Calculated properties

When a Cl atom (bonded to In; accepting an H bond from O) of intact adsorbed InCl3 on amorphous SiO2 with a surface OH density of 4.1 nm⁻² (adsorbate coverage of 0.69 per nm²) is calculated with r²SCAN ΔSCF on r²SCAN+rVV10 geometries (remark: its lab check passed, but had no case like this; one small patch, and a learned potential made the glass; the surface is metastable, as it has a lower form), the Cl 2p3/2 XPS binding energy referred to the vacuum level of the surface before adsorption and calibrated to a single measured peak is 204.97 eV.
When a surface Cl atom (bonded to Si; 0.2 Å below the adsorbate-free surface's top heavy atom) beside reacted Zr(NMe2)4 (split into C6H18ClN3Zr (with Cl from the slab, with no bond to the surface) and C2H6N (on Si)) on 2×1-reconstructed Si(100) slab with both atoms of every dimer singly Cl-terminated (adsorbate coverage of 0.85 per nm²) is calculated with HSE06 ΔSCF on r²SCAN+rVV10 geometries (remark: its lab check passed, but had no case like this; other products may be lower), the Cl 2p3/2 XPS binding energy referred to the vacuum level of the surface before adsorption and calibrated to a single measured peak is 204.54 eV.
We ran r²SCAN ΔSCF on r²SCAN+rVV10 geometries on a Cl atom (bonded to 3 Ru of the surface) of reacted SiCl2 (split into ClSi (on Ru) and Cl (on Ru)) on clean (0001) surface of ruthenium (adsorbate coverage of 0.99 per nm²) (remark: its lab check passed, but had no case like this; other products may be lower) and found that its Cl 2p3/2 core-level binding energy relative to E_F (calibrated against one experimental peak) is 198.79 eV.
We ran r²SCAN ΔSCF on r²SCAN+rVV10 geometries on a Cl atom (in Cl5Si2; bonded to Si, and to Hf of the surface; one of 2 alike) of the adsorbed product of the step O-H* + Si2Cl6 → O-Si(SiCl3)Cl2* + HCl (SiCl3 = trichlorosilyl) on hydroxylated monoclinic HfO2(-111) surface (2.3 terminal OH/nm², 2.3 bridging OH/nm²) (adsorbate coverage of 0.76 per nm²) (remark: its lab check passed, but had no case like this; the product may have lower forms) and found that its Cl 2p3/2 XPS binding energy referred to the vacuum level of the surface before adsorption and calibrated to a single measured peak is 204.04 eV.
We ran HSE06 ΔSCF on r²SCAN+rVV10 geometries on a Cl atom (bonded to Ge; Cl-Ge 2.23 Å) of intact adsorbed GeCl4 on amorphous Al2O3 with a surface OH density of 7.2 nm⁻² (adsorbate coverage of 0.90 per nm²) (remark: its lab check passed, but had no case like this; one small patch, and a learned potential made the glass; the surface is metastable, as it has a lower form; a bond of the surface opens) and found that its Cl 2p3/2 XPS binding energy referred to the vacuum level of the surface before adsorption and calibrated to a single measured peak is 203.77 eV.
We ran RPBE ΔSCF on r²SCAN+rVV10 geometries on a Cl atom (in Cl3Si; bonded to Si; one of 2 alike) of reacted SiCl4 (split into Cl3Si (on Ni and Si) and Cl (on Si)) on NiSi(010) (clean surface, Pnma indexing, b = shortest axis) (adsorbate coverage of 0.89 per nm²) (remark: its lab check passed, but had no case like this; the thin slab distorts; the surface is metastable, as it has a lower form; other products may be lower) and found that its Cl 2p3/2 core-level binding energy relative to E_F (calibrated against one experimental peak) is 199.61 eV.
We ran RPBE ΔSCF on r²SCAN+rVV10 geometries on a Cl atom (in ClTi; bonded to Ti, and to Mo of the surface) of the adsorbed product of the step TiCl2* → TiCl* + Cl* (earlier: TiCl4 dissociates at its bond to Cl, then the fragment gives Cl to the face) on clean (110) surface of molybdenum (adsorbate coverage of 0.89 per nm²) (remark: its lab check passed, but had no case like this; the product may have lower forms) and found that its Cl 2p3/2 core-level binding energy relative to E_F (calibrated against one experimental peak) is 198.93 eV.
We ran PBEsol ΔSCF on r²SCAN+rVV10 geometries on a Cl atom (bonded to Ti, and to Ir of the surface; one of 3 alike) of intact adsorbed TiCl4 on clean (111) surface of iridium (adsorbate coverage of 0.98 per nm²) (remark: its lab check passed, but had no case like this) and found that its Cl 2p3/2 core-level binding energy relative to E_F (calibrated against one experimental peak) is 198.25 eV.
We ran PBEsol ΔSCF on r²SCAN+rVV10 geometries on a Cl atom (bonded to Ta, and to Ga of the surface) of intact adsorbed TaCl5 on bare amorphous InGaZnO4 substrate (adsorbate coverage of 0.86 per nm²) (remark: its lab check passed, but had no case like this; one small patch, and a learned potential made the glass; partly dissociated, with a bond stretched by over 18%; a bond of the surface opens) and found that its Cl 2p3/2 XPS binding energy referred to the vacuum level of the surface before adsorption and calibrated to a single measured peak is 205.37 eV.